At the hybrid DFT (HSE06) level, C6H13Cl2Fe2NO11 (Cc) shows a maximum magnitude of the atomic-sphere moment μ(Fe) of 3.97 Bohr magnetons and a maximum magnitude of the atomic-sphere moment μ(Cl) of 0.13 Bohr magnetons.
At the hybrid DFT (HSE06) level, CuFeV4O12 (C2) shows a maximum magnitude of the atomic-sphere moment μ(Fe) of 4.03 Bohr magnetons.